- Al₄SnO₇ (Pmn2₁), Au-for-Sn substitution, 1-in-4 replacement: vdW-DF-cx (remark: doubtful: it includes the strain energy of another functional's geometry) substitution energy E_sub 5.0 eV
- Ba3Au4 (R-3): r²SCAN lattice parameter along the a axis 15.01 Å, c 6.606 Å
- Nb₄LiO₆ (Pmmm), neutral missing Nb atom (site 1 of 3), 33 atoms per supercell: HSE DOS near EF (about ±0.4 eV) 0.186 states/eV per atom
- Hf₃S₂SeTe₃ (Cm), two-dimensional structure, 2-layer: r2SCAN+D3(BJ) work function φ 4.9 eV
- TiSi (Cmmm), Nb-for-Ti substitution, 1-in-16 replacement: SevenNet-l3i5 (machine-learned potential) substitution energy E_sub 0.6 eV
- Fe₂La₃Sb₃O₁₄ (R3̄m): r²SCAN volume per atom 13 Å³ per atom
- rock-salt PbSe (Fm3̄m), N-for-Se substitution, 1-in-16 replacement: GGA-PBEsol substitution energy E_sub 3.6 eV
- YCuSi (P63/mmc), (11-20) surface, 4.1 Å film: GGA-PBEsol VBM depth below vacuum 3.8 eV
- Al₂BaS₂Se₂ (Cccm), neutral Li interstitial, 42 atoms per supercell: PBEsol0 calculated largest spacing between adjacent energy levels near the Fermi level 3.349 eV, calculated energy of the lowest unoccupied state relative to the highest occupied state 1.372 eV, net spin magnetisation per cell 1 Bohr magnetons, maximum spin magnetic moment on a single atom 0.033 Bohr magnetons
- In₅PdDy₃ (P6̄2m): MACE-MPA-0 (machine-learned potential) E_f -0.6 eV/atom
- BeZn3Te4 (P-43m), Sb substituting for Te, 1 in 16: GGA-PBEsol (remark: doubtful) substitution energy E_sub 1.5 eV
- ordered Mg₀.₅Zn₁.₅SiO₄ (Imm2), Al-for-Mg substitution, 1-in-4 replacement: HSE (remark: doubtful: it includes the strain energy of another functional's geometry) substitution energy E_sub 2.1 eV